Computed values

Crystal; Space group; Case; Functional; Remark; Result
InGaZnO4; P2/m; N on O's site, with its cations ordered, on the O site with 2 Ga + 2 Zn neighbours at a mean 1.99 Å, net spin 1 μB at charge +2 and 2 μB at charge +1, in a metastable form at charge +1; HISS; one charge is never the lowest (negative U); "mass-weighted displacement ΔQ between charge states +2 and +1 3.88 amu^½ Å; ΔR_max between charge states +2 and +1 0.21 Å"
CH₃CC adsorbed on the Cu(111) surface; -; -; rev-vdW-DF2; this method missed its lab check; formation energy referenced to gas-phase CH₄ and H₂ 4.15 eV
bare hexagonal La2O3(0001); -; "O atom (in C2H3O2; bonded to C, and to 2 La of the surface; one of 2 alike) of reacted acetic acid (split into C2H3O2 (on La) and H (on O)), coverage 0.83 per nm²"; HSE06 ΔSCF on r²SCAN+rVV10 geometries; "its lab check passed, but had no case like this; the substrate's O line converged slowly; other products may be lower; a little less sure, as it converged slowly"; O 1s core-level shift with respect to the substrate line 3.22 eV
single Ru atom on freestanding InSe monolayer with one Se vacancy in the top Se layer; -; -; rev-vdW-DF2 on r²SCAN+rVV10 geometries; "not checked against measurements; a trap on the path costs more to leave; from below, a trap on the path costs more to leave; assumes that the spin changes freely; leaving the opening costs more"; "through-layer migration barrier for an atom landing on the upper face, relative to its landing site 1.85 eV; penetration barrier from below, relative to the landing site 0.04 eV"
Si-N cleavage reaction in the SiN_x wet etch by aqueous H₃PO₄ (model cluster Si(NH₂)₂(OH)-NH₂); -; microsolvated by 3 extra waters, 1 mol/L etchant, associative route; LC-ωPBE-D3(BJ)/SMD//B3LYP-D4; this method missed its lab check; "reactant-complex free energy at 25 °C, referenced to the free reactants -16.4 kJ mol⁻¹; ΔG_TS1 referenced to the separate reactants (Si–O bond making and H transfer, T = 25 °C) 1.6 kJ mol⁻¹; ΔG(INT1, adduct) at 25 °C relative to separated reactants -80.6 kJ mol⁻¹; relative Gibbs energy of the adduct INT2 (25 °C, separated reactants as zero) -81.0 kJ mol⁻¹; G_rel(TS2) at 25 °C (Si–N bond rupture, isolated reactants = 0) -32.6 kJ mol⁻¹; relative free energy of the product complex (PC) at 25 °C, with the sum of the isolated reactants set to zero -81.5 kJ mol⁻¹"
bare Mo(110); -; "C atom (in C6H5S; bonded to H and 2 C, and to Mo of the surface; C-C 1.43 to 1.44 Å, C-surface Mo 2.55 Å; one of 2 alike) of reacted PhSH (split into C6H5S (on Mo) and H (on Mo)), coverage 0.89 per nm²"; r²SCAN ΔSCF on r²SCAN+rVV10 geometries; "its lab check passed, but had no case like this; other products may be lower"; C 1s binding energy (referenced to the Fermi level, calibrated to one measured line) 284.68 eV
amorphous Ga2O3; -; "Ga atom (neighbours O at 1.88, 1.88, 1.91, 2.02 and 2.12 Å; nearest metal Ga at 2.98 Å; 2.51 Å from the defect) at interstitial H (charge 0; as H on metal; nearest metals Ga at 1.8 Å, Ga at 2.5 Å, Ga at 2.5 Å, Ga at 2.8 Å and Ga at 3.0 Å)"; HSE06 on r²SCAN geometries; "a learned potential made the glass; this method's Ga and In couplings were 30 to 70% too small in two measured radicals; the isotropic part lacks core polarization; this form is never the stable one in HSE06"; "⁶⁹Ga isotropic hyperfine coupling constant -35.0 MHz; smallest-magnitude principal value of the ⁶⁹Ga hyperfine tensor -34.0 MHz; intermediate-magnitude ⁶⁹Ga A-tensor principal component -35.1 MHz; largest-magnitude principal value of the ⁶⁹Ga hyperfine tensor -35.7 MHz"
amorphous SiO₂ with 4.1 OH per 100 Å² of surface; -; "reaction [CHO2]* + Ru(EtCp)2 → EtCp* + [CHO2]Ru(EtCp) (Ru(EtCp)2 = bis(ethylcyclopentadienyl)ruthenium) at a full inhibitor layer of HCOOH (bound by HCOOH + OH* → CHO2* + H2O; 4.1 per nm²), in-plane cell area 1.45 nm², pressure of the gas 10 Pa"; transition-state theory on HSE06-D3(BJ)//r²SCAN+rVV10; "not checked against measurements; one patch of a glass that a learned potential made; the slab has a lower form; with estimated vibrations"; "Arrhenius activation energy for desorption of the gaseous product at 250 °C 0.81 eV; log10(k_des/s⁻¹) of the gaseous product at 250 °C 11.1"
HfIr3B4; P63/m; r2SCAN structure; LAK + Boltzmann transport with a constant mean free path; not checked against measurements; "transverse Lorentz-force magnetoresistance Δρ/ρ (mean over three axes, B × MFP = 100 T nm) 0.81 %; transverse Lorentz-force magnetoresistance Δρ/ρ (mean over three axes, B × MFP = 1000 T nm) 31 %; orbital Δρ∥/ρ0 averaged over three axes at Bℓ = 100 T·nm 0.45 %; orbital Δρ∥/ρ0 averaged over three axes at Bℓ = 1000 T·nm 18 %"
monoclinic zirconium oxide; P2₁/c; platinum-on-zirconium substitution (PtZr), ground-state structure at each charge state q; DFT-r2SCAN; "the supercell may bias an open shell's anisotropy; not checked against measurements"; "P_min (q = +1, EF at VBM), lowest principal value of the elastic dipole tensor Pij (P > 0 for expansion) -10.6 eV; intermediate principal value of the elastic dipole tensor (positive = expansive) for charge state +1, Fermi level at the VBM -0.3 eV; largest principal value of the elastic dipole tensor in charge state +1 with the Fermi level at the VBM (positive for lattice expansion) 7.4 eV"
cobalt disilicide; Fm-3m; platinum-on-cobalt substitution (PtCo); optB86b-vdW on r²SCAN geometries; not checked against measurements; heat of solution of platinum (references: bulk Pt and bulk Co) 0.17 eV
SiH3Cl adsorbed on Si-terminated TiSi(210) (axes b < c < a); -; -; RPBE//rev-vdW-DF2; the same calculation in rev-vdW-DF2 missed its lab check on binding energies; "harmonic ΔG_ads at 200 °C, 10 Pa 0.74 eV; harmonic ΔG_ads at 300 °C, 10 Pa 1.00 eV; harmonic ΔG_ads at 400 °C, 10 Pa 1.26 eV"
[Cu(H₂O)₆]²⁺ + H₃SiO₄⁻ = [Cu(H₃SiO₄)(H₂O)₅]⁺ + H₂O (aqueous); -; ligand, in any protonation state: silicate; ωB97M-V/C-PCM//B3LYP-D4 with no outer waters; the same calculation in ωB97M-V/SMD missed its lab check; common logarithm of the equilibrium binding constant at 25 °C 18.8
zinc(II) oxide; -; niobium-on-zinc substitution (NbZn), charge +3, defect conc. 1E20 cm-3, w/o free-carrier scattering; r²SCAN + T-matrix and Boltzmann transport; "this method missed its lab check on dopants that give free carriers; the defect's scattering is probably a little low; the change in the bonds probably reaches beyond the atoms calculated; the longest shear waves are probably too slow"; "⟨τph-def⁻¹⟩ at 0.5 THz (IFC perturbation only) 0.52 ns⁻¹; ⟨τph-def⁻¹⟩ at 1 THz (IFC perturbation only) 4.9 ns⁻¹"
α-aluminium oxide; R-3c; interstitial iridium atom (Irᵢ), spin state with total moment 0 μB for defect charge +3 and 1 μB for defect charge +2, metastable form of the defect at charge +3; DD-r²SCAN; the same atoms are lower as another defect; "mass-weighted displacement ΔQ between charge states +3 and +2 1.85 amu^½ Å; ΔR_max between charge states +3 and +2 0.22 Å"
thermal ALD of NbSi2 on Si-terminated NbSi2(10-12) from NbCp(CO)4, then SiH3N(CH3)2; -; doses: 10 Pa for 2 s then 100 Pa for 10 s, with 5 s purges; a mean-field microkinetic model on optB88-vdW//rev-vdW-DF2 (worse than guessing on published processes); "this model missed its lab check; the model has no sink for the precursor's carbon, so any that stays limits growth; saturation is unsure, as dense layers rebuild the surface; no growth of NbSi2, with solid SiC favoured; that may be false, as this functional puts deposition too far uphill"; "net growth per cycle (GPC) of Nb at 400 °C 0.00 atoms/nm²; net growth per cycle (GPC) of Si at 400 °C 0.00 atoms/nm²"
aqueous equilibrium [NbO(OH)4(H2O)]⁻ ⇌ [NbO2(OH)3]²⁻ + H2O + H⁺; -; -; DLPNO-CCSD(T)/CBS//B3LYP-D4 plus ωB97M-V/SMD solvation with no outer waters and a literature proton hydration energy; "the same calculation in ωB97M-V/SMD missed its lab check; the method's mean absolute error on like measurements is 4.4 log units"; pK_a at 25 °C 14.9
W(110) with 8.0 F per nm² on its terrace; -; etch step *WOF + *F → WOF2(g) (the W is an adatom, and takes F from the terrace), 1.13 nm² cell; r²SCAN+rVV10; "not checked against measurements; a structure isn't fully relaxed; its electronic state is in doubt; other bonds change too; the open-shell product is less sure; the product is barely a minimum"; energy to desorb the gaseous product 4.01 eV
magnesia; -; phosphorus-on-oxygen substitution (PO); DD-RSH-CAM; -; "r_min(P–O), charge state q = +5 1.56 Å; off-center distance of the P dopant, charge state +5 1.66 Å; r_min(P–O), charge state q = +3 1.66 Å; off-center distance of the P dopant, charge state +3 1.57 Å; r_min(P–Mg), charge state q = 0 2.31 Å; off-center distance of the P dopant, charge state 0 0.00 Å"
gas-phase reaction NbI5 + NH3 → NbI4(NH2) + HI; -; -; transition-state theory on r²SCAN-D4//ωB97M-V; "not checked against measurements; the saddle lies below the separated products; the barrier from the reactants' complex may be much higher"; "log10 of the effective first-order rate constant in s⁻¹ for 100 Pa of coreactant at 200 °C -1.0; log10 of the effective first-order rate constant in s⁻¹ for 100 Pa of coreactant at 300 °C -0.4; log10 of the effective first-order rate constant in s⁻¹ for 100 Pa of coreactant at 400 °C 0.0"
interstitial Cu in amorphous TeO₂; -; defect charge 0, ensemble average over cells; DFT-r2SCAN; a learned potential made the glass; "QTAIM charge of Cu at the start of migration 0.90 e; total magnetisation at the starting point of the migration path 1 Bohr magnetons; NN distance of Cu (initial state, IS, of the migration path) 1.92 Å; strain energy of the glass in the initial state of migration 3.27 eV"
magnesium aluminum oxide spinel; Fd-3m; sodium-on-magnesium substitution (NaMg); DFT-r2SCAN; -; net atomic charge of Na from Bader analysis, defect charge state -1 0.85 e
the Σ39 (111) twist grain boundary in fcc Rh; -; -; DFT-r2SCAN; -; closest Rh-Rh approach 2.47 Å
gas-phase dissociative electron attachment e⁻ + NiH(dmap) → Ni(dmap)⁻ + H; -; dmap: 1-dimethylamino-2-propoxo; ωB97M-V//ωB97X-D3(BJ); "not checked against measurements; a ground state's spin is unsure"; thermochemical threshold at 0 K 2.57 eV
clean AlN(10-10) slab; -; "etch step *NH2 + *NH → *N + NH3(g) (NH3 forming from NH2 and a neighbouring NH; once the site has reacted with 3 HCl), 0.93 nm^2 surface supercell"; ωB97M-V//r²SCAN+rVV10; "not checked against measurements; a better way to the gas may need less"; energy to desorb the gaseous product 1.64 eV
12.3 Si atoms per nm² between two hcp Ru(0001) crystals; -; bottom-up layer sequence, 0° between close-packed rows; RPBE; "the same calculation in r2SCAN missed its lab check; an idealized interface; the parted faces rebuild; a lower structure may exist"; work of separation along the weakest cleavage plane 3.41 J/m^2
one zirconium atom on an unsupported, defect-free monolayer of 1H-MoTe₂; -; relaxed adsorption geometry; r²SCAN+rVV10; this method missed its lab check; perpendicular distance from the mid-plane of the sheet 3.50 Å
amorphous InGaZnO_x (In/Ga/Zn molar ratio 1/4/1); -; O atom (bonded to 2 Ga and 1 Zn at 1.80 to 1.97 Å), quenched, defect-free, sample ID 2; r²SCAN with semicore states; "such values missed their lab check; a learned potential made the glass"; NQCC C_Q for ¹⁷O 5.17 MHz
β-Si3N4(0001) with 6.0 F and 6.0 NH per nm²; -; "O atom (in C4H12HfO4; bonded to C and Hf, and to Si of the surface) of reacted Hf(OMe)4 (turned into C4H12FHfO4 (with F from the slab, on Si)), coverage 0.67 per nm²"; HSE06 ΔSCF on r²SCAN+rVV10 geometries; "not checked against measurements; other products may be lower"; O 1s CLS vs. the central O of C–O–Hf in gaseous Hf(OMe)4 1.39 eV
substitutional N on the O site in amorphous In-Ga-O (In:Ga = 3:1); -; relative to half a molecule each of N₂ and O₂, electron chemical potential at the CBM, O site originally bonded to In at 2.06, 2.07 and 2.10 Å; HISS; "a learned potential made the glass; not checked against measurements, and a related check on crystals missed; one site in one model"; "E_form, charge state +1 5.62 eV; E_form, charge state -1 4.80 eV"
In₉La₁₁Ni₄; Cmmm; r²SCAN meta-GGA geometry, axes labelled b, a, c from longest to shortest; DFT-HSE06; -; "ρ₀λ product along a (constant mean free path approximation) 74.1 ×10⁻¹⁶ Ω m²; product of bulk resistivity and electron mean free path for current along b, with constant mean free path 58.5 ×10⁻¹⁶ Ω m²; product of bulk resistivity and electron mean free path for current along c, with constant mean free path 17.2 ×10⁻¹⁶ Ω m²; ρ0λ from the directionally averaged conductivity in the constant-mean-free-path approximation 33.8 ×10⁻¹⁶ Ω m²"
anosovite-type tantalum(V) nitride; -; copper-on-tantalum substitution (CuTa), site 8f (6 × N, mean bond length 2.09 Å); DFT-HSE06; "less sure for a partly filled d or f shell; a charge may not be stable; this method missed its lab check"; "transition level (-3/-4) above Ev 2.24 eV; transition level (-3/-4) below Ec 0.03 eV"